Computed values

compound  space group  case  theory  remark  work function [eV]
TiPo  P63/mmc  (11-20) surface, 5.6 Å film  HSE06  -  3.86
Fe2IrRh6  C2/m  (100) surface, 12.4 Å film  PBEsol  -  5.03
CaMnRuGe2 (100)  I-4m2  4.0 Å slab  r2SCAN  -  3.79
ZrPd2In  -  slab model of the (110) surface, thickness ≈ 9 Å, Sn substituted for the outermost In  v2-sregTM  -  4.15
La6SbTe3S2 (010)  C2/m  13.0 Å slab  r2SCAN  -  2.33
Mo3Zn2N (001)  P4132  10.1 Å slab  LDA  -  4.62
Hf2Zr2N3 (110)  C2/m  9.2 Å slab  PBEsol  -  3.44
Mg3Ru  I4/mmm  (100) surface, 6.1 Å film  HISS  doubtful: the cell's symmetry or starting geometry may have kept it from a lower structure  3.57
Mn6Co5Pt (001)  Immm  12.1 Å slab  HISS  doubtful: the cells may be in different spin or electronic states, so their differences needn't come from the stated change  4.07
TiCu4 (100)  Pnma  6.7 Å slab  r2SCAN+D3(BJ)  -  4.33
MnCoPtGa (110)  F-43m  8.4 Å slab  MS1  -  4.71
Pd4Cu5  I4/mmm  (100) surface, 8.0 Å film  HISS  -  4.66
Ta4NiP  P4/mcc  (101) surface, 7.6 Å film  LDA  -  4.06
Sc4HfAl2 (10-11)  R-3m  8.2 Å slab  HSE06  -  2.82
Ag5Al2 (110)  I4/mmm  10.8 Å slab  HSEsol  -  4.48
Zr2Mo3Si4 (010)  P21/c  13.4 Å slab  PBEsol  -  3.78